DFT results

crystal & system & theory & remark & result \\
\hline
Cu2O(100) with bridging OH at an areal density of 5.6/nm², standing in for copper's native oxide & reaction RuCp2 → C10H9Ru* + H* (by C-H scission; RuCp2 = bis(cyclopentadienyl)ruthenium), 1.43 nm² surface unit cell & HSE06-D3(BJ)//r2SCAN+rVV10 & not checked against measurements & E(adsorbed products) − E(separated reactants), with the surface annealed -0.95 eV \\
c-HfO2 (100) slab in vacuum (Fm-3m, 5 cation layers) & symmetry-restricted, without adsorbates & PBEsol on r2SCAN+rVV10 geometries & not checked against measurements; keeps its phase only while its symmetry is held & surface formation energy (mean of both faces) 1.8 J/m2; E_rel (reference: bulk monoclinic P21/c) 785.8 meV per cation; magnitude of the vacuum-level step across the film 0.00 eV \\